formula & space group & case & functional & result \\
\hline
HoSI & #59 & - & CHGNet 0.3.0+D3(BJ) (machine-learned potential) & volume 33.0 Å³/atom \\
PdNiF6 & #148 & 90° magnetic spiral & HSE06 & largest spin moment on one atom 1.742 μB; energy relative to the parallel start -3.455 meV per Ni atom \\
Ca2NiPdO6 & #148 & R-3 atomic arrangement with 100% mixed pairs & r2SCAN & formation energy -1.74 eV/atom \\
Rb2Ag2HfTe4 & #12 & -1% biaxial strain parallel to (001) & r2SCAN & energy relative to the unstrained cell 1.391 meV/atom; mean in-plane stress, positive in tension -0.674 GPa \\